Calculated properties

DFT-r2SCAN gives Hf3 In3 Nb2 (space group Immm, no. 71) an interband ε2 (3 eV) of 16 and an interband ε2 (5 eV) of 8.7.